formula & symmetry & case & method & remark & conduction-band effective mass [m_e] \\
\hline
CH4N2S & P-421m & - & r2SCAN+D3(BJ) & - & 1.76 \\
Cs2BaCdAs2 & C2 & - & r2SCAN & - & 0.20 \\
ZrP2O6H2 & P-3m1 & -0.8% biaxial strain parallel to (0001) & HSE06+D3 & doubtful & 1.09 \\
A-type Y2O3 & - & -3% uniaxial deformation along [11-20] & GLLB-SC & - & 0.91 \\
CI3F3Si & C2/m & at 4.5 GPa & r2SCAN+D3(BJ)+SOC & doubtful & 0.84 \\
BiIn2GaTe6 & Cm & - & r2SCAN+D3(BJ) & - & 0.34 \\
Ag2HgSnS2Te2 & C2 & - & TASK & - & 0.09 \\
C10H8N2O2S & P-1 & - & optB88-vdW & doubtful & 4.41 \\
SrInAlS4 & P4/nbm & - & r2SCAN+D3(BJ)-ATM & - & 0.34 \\
Cd5ZnS3Se3 & P3m1 & -0.75% biaxial strain parallel to (10-10) & r2SCAN & - & 0.13 \\
Y2InGaC2O2 & P3m1 & - & WC & - & 0.65 \\
Mg6Te5Se & C2/m & sheared by +1.2% between the [001] and [010] axes & r2SCAN & doubtful & 0.24 \\
Bi2WO6 & Aea2 & -1% biaxial strain parallel to (100) & PBEsol & doubtful & 1.47 \\
Na2ScInCl6 & R3 & - & PBEsol & doubtful & 4.98 \\
Sr2Ca2SbBiSe & I4mm & - & PBEsol & - & 0.25 \\
Hf2ZrTiO8 & C2/m & - & HSE06 & - & 1.05 \\
CsInZnSe2 & Cmme & - & HSE06 & doubtful & 0.12 \\
K2MgBr2Cl2 & I4/mmm & - & LDA & - & 0.35 \\
SrHOBr & P6_3mc & using the SrHOCl cell parameters & PBEsol & - & 0.34 \\
Sn3O4 & P21/c & +1.5% uniaxial strain along [001], other dimensions held & r2SCAN+rVV10 & - & 0.54 \\
LuBiO3 & R3c & - & M06-SX & - & 0.62 \\
CaHfPb2O6 & F-43m & - & OFR2 & - & 0.36 \\
C4Cl3CoO4Pb & R3 & - & HSE06+D3 & - & 2.66 \\
MgSn3O4 & I4mm & - & r2SCAN+rVV10 & - & 0.46 \\
Ca2Ta2O7 & Fd-3m & +1% biaxial strain in the (001) plane & PBEsol & - & 0.70 \\
SiH3BrClF & Pnma & - & rVV10 & - & 3.87 \\
PbCdS2 & P3m1 & using the PbCdSe2 cell parameters & PBEsol & doubtful: a control may not isolate what it is meant to, or may not be quite as described & 0.33 \\
Ca2LaTaO6 & R-3 & - & PBEsol & - & 0.76 \\
Rb2LiInH6 & Fm-3m & - & HSE06 & - & 0.40 \\
hexaiodobenzene (C6I6) & - & -0.75% biaxial strain parallel to (001) & r2SCAN+D3(BJ)-ATM & - & 0.63 \\
Mg2AlBiO6 & R3 & - & r2SCAN+rVV10 & - & 0.43 \\
r-BN & R3m & sheared by +3% between the [1-100] and [11-20] axes & vdW-DF-C09 & - & 0.50 \\